Calculated properties

HSE06 predicts that the neutral Tl vacancy (site 2 of 2) in RbTl$_2$InBr$_4$ (space group P2/m) (32-atom cell, from the pure elements) (remark: doubtful: it includes the strain energy of another functional's geometry) has a defect formation energy of 1.71 eV.
r2SCAN+D3(BJ)-ATM gives a neutral O interstitial defect in Ti$_2$SbS (space group R3m) (52-atom cell, from the pure elements) a defect formation energy of -1.90 eV.
MACE-MPA-0 (machine-learned potential) gives the neutral C vacancy (site 2 of 2) in Hf$_6$ZrC$_3$N$_4$ (space group C2/m) (42-atom cell, from the pure elements) a defect formation energy of 1.76 eV.
r2SCAN predicts that a neutral Na interstitial in Cs$_2$NaFeBr$_6$ (space group I4/mmm) (30-atom cell, from the pure elements) (remark: not the ground state) has a defect formation energy of -1.89 eV.
r2SCAN predicts that a neutral C interstitial defect in VAu (space group P4/nmm) (32-atom cell, from the pure elements) has a defect formation energy of 3.05 eV.
PBEsol predicts that the neutral Cd vacancy in Ba$_2$CdBi$_2$ (space group Cmc2$_1$) (30-atom cell, from the pure elements) has a defect formation energy of 1.64 eV.
PBEsol predicts that a neutral H interstitial in MgY2Sn9 (space group P4/mmm) (24-atom cell, from the pure elements) has a defect formation energy of 0.57 eV.
r2SCAN+SOC predicts that the neutral Ir vacancy (site 1 of 3) in Hf$_2$Ir$_5$Pt (space group Pbam) (32-atom cell, from the pure elements) (remark: doubtful: it includes the strain energy of another functional's geometry) has a defect formation energy of 2.86 eV.
r2SCAN+SOC predicts that the neutral Ge vacancy (5-fold site) in La$_2$AgCu$_4$Ge$_3$ (space group P$\bar{4}$m2) (30-atom cell, from the pure elements) (remark: doubtful: it includes the strain energy of another functional's geometry) has a defect formation energy of 1.70 eV.
HSE06 gives the neutral B vacancy (site 1 of 2) in YbAl$_3$B$_4$O$_{12}$ (space group R32) (40-atom cell, from the pure elements) (remark: doubtful: it includes the strain energy of another functional's geometry) a defect formation energy of 12.26 eV.
SevenNet-0 (machine-learned potential) gives the neutral La vacancy (next to 12 La) in MgLa$_7$ (space group Fm$\bar{3}$m) (32-atom cell, Mg-rich) a defect formation energy of 0.42 eV.
PBEsol gives a neutral Al vacancy (site 1 of 5) in GaAl5P3As3 (space group Pmm2) (24-atom cell, from the pure elements) a defect formation energy of 3.91 eV.
PET-OMat-S (machine-learned potential) predicts that the neutral In vacancy (site 2 of 2) in ordered La$_3$In$_{0.75}$Al$_{0.25}$ (space group P4/mmm) (32-atom cell, from the pure elements) has a defect formation energy of 2.57 eV.
LDA gives the neutral Si vacancy (next to 2 Ge and 2 Si) in ordered Si$_{0.5}$Ge$_{0.5}$ (space group R3) (32-atom cell, Si-rich) (remark: doubtful: it includes the strain energy of another functional's geometry) a defect formation energy of 1.51 eV.
PET-OMAD-S (machine-learned potential) gives the neutral S vacancy (site 1 of 2) in Sc$_4$S$_3$ (space group Cmmm) (28-atom cell, Sc-rich) a defect formation energy of 0.73 eV.
r2SCAN predicts that a neutral Cs-on-Sr antisite in CsSrF$_3$ (space group P4/mbm) (40-atom cell, from the pure elements) has a defect formation energy of 7.84 eV.